Calculated properties

[transition-state theory on rev-vdW-DF2//r²SCAN+rVV10] Ge(111) with a monolayer of H (one on each outermost Ge atom), etch step (*Ge)GeF3 + H2O(g) → *GeH + GeF3(OH)(g) (H2O breaking the last Ge-Ge back bond), A_cell = 1.25 nm² (remark: r2SCAN+rVV10 missed its lab check on barriers): log10 of the rate of crossing the barrier in s⁻¹ (from the gas at 1 Torr, per free site, 25 °C) = -26.5, log10 of the rate of crossing the barrier in s⁻¹ (from the gas at 1 Torr, per free site, 250 °C) = -14.1, log10 of the rate of crossing the barrier in s⁻¹ (from the gas at 1 Torr, per free site, 600 °C) = -7.4, log10 of the rate constant of crossing the barrier in s⁻¹ (from the adsorbed state, 25 °C) = -20.7, log10 of the rate constant of crossing the barrier in s⁻¹ (from the adsorbed state, 250 °C) = -6.7
[transition-state theory on HSE06-D3(BJ)//r²SCAN+rVV10 with a ωB97M-V cluster correction] a-SiO2 with a surface fluorine concentration of 4.1 at./nm², etch step (*O)3SiF + FNO(g) → (*O)2SiF2 + *ONO (FNO breaking the Si-O back bond), central Si with r(Si–F) = 1.56 Å and r(Si–O) = 1.61, 1.62, 1.64 Å before reaction, scissile bond 1.64 Å, A_cell = 1.45 nm² (remark: r2SCAN+rVV10 missed its lab check on barriers; a lower path may exist; one patch of a glass that a learned potential made; one site of one small amorphous model; the surface is metastable, as it has a lower form): log10 of the rate of crossing the barrier in s⁻¹ (from the gas at 1 Torr, per free site, 25 °C) = -7.9, log10 of the rate of crossing the barrier in s⁻¹ (from the gas at 1 Torr, per free site, 250 °C) = -4.0, log10 of the rate of crossing the barrier in s⁻¹ (from the gas at 1 Torr, per free site, 600 °C) = -1.7, log10 of the rate constant of crossing the barrier in s⁻¹ (from the adsorbed state, 25 °C) = -0.2, log10 of the rate constant of crossing the barrier in s⁻¹ (from the adsorbed state, 250 °C) = 5.1
[transition-state theory on HSE06-D3(BJ)//r²SCAN+rVV10 with a CCSD(T) cluster correction] β-phase Si3N4(0001) at coverages of 6.0 NH2 nm⁻² and 6.0 NH nm⁻², reaction N-SiHCl2* + NH2 → N-SiCl2* + NH3 (hydrogen abstraction by a radical; following N-H* + SiHCl3 → N-SiHCl2* + HCl; the grafted Si is bonded to one NH of the surface), A_cell = 1.50 nm² (remark: not checked against measurements): log10 of the rate of crossing the barrier in s⁻¹ (from the gas at 1 Torr, per free site, 100 °C) = 1.9, log10 of the rate of crossing the barrier in s⁻¹ (from the gas at 1 Torr, per free site, 200 °C) = 2.2, log10 of the rate of crossing the barrier in s⁻¹ (from the gas at 1 Torr, per free site, 300 °C) = 2.4, log10 of the rate of crossing the barrier in s⁻¹ (from the gas at 1 Torr, per free site, 400 °C) = 2.6, log10 of the rate constant of crossing the barrier in s⁻¹ (from the adsorbed state, 100 °C) = 8.3, log10 of the rate constant of crossing the barrier in s⁻¹ (from the adsorbed state, 200 °C) = 8.9
[transition-state theory on HSE06-D3(BJ)//r²SCAN+rVV10 with a ωB97M-V cluster correction] Si(100)-(2×1), with one Cl on each dimer atom, etch step Cl2(g) → Cl (held as an anion, near the surface but with no covalent bond to it) + Cl (on the site's own Si and its neighbour Ge), with the surface's Si-Ge parted (the first reaction of Cl2 near the Si-Ge back bond of (*Ge)2(*GeCl)SiCl; Ge in place of three of the site's Si neighbours), 1.18 nm² cell (remark: r2SCAN+rVV10 missed its lab check on barriers; another bond may react more easily): log10 of the rate of crossing the barrier in s⁻¹ (from the gas at 1 Torr, per free site, 25 °C) = -12.0, log10 of the rate of crossing the barrier in s⁻¹ (from the gas at 1 Torr, per free site, 250 °C) = -5.8, log10 of the rate of crossing the barrier in s⁻¹ (from the gas at 1 Torr, per free site, 600 °C) = -2.4, log10 of the rate constant of crossing the barrier in s⁻¹ (from the adsorbed state, 25 °C) = -4.7, log10 of the rate constant of crossing the barrier in s⁻¹ (from the adsorbed state, 250 °C) = 2.3